Calculated properties

Q: What does HSE06 on r²SCAN geometries give for a Zn atom (bonded to 4 O; to 5 O without the defect; 2.61 Å from the defect) at an O vacancy holding one H (charge -1; as H on metal; the missing O was bonded to 2 In and 2 Zn; nearest metals In at 1.5 Å, In at 2.1 Å, Zn at 2.5 Å, Zn at 2.6 Å and Ga at 3.9 Å) in amorphous InGaZnO4 of low density (5.24 g/cm³) (remark: such values missed their lab check; a learned potential made the glass; metals trap two of the electrons, and in HSE06 such forms are almost never as stable as charge +1)?
A: The quadrupole coupling C_Q of ⁶⁷Zn is 19.6 MHz.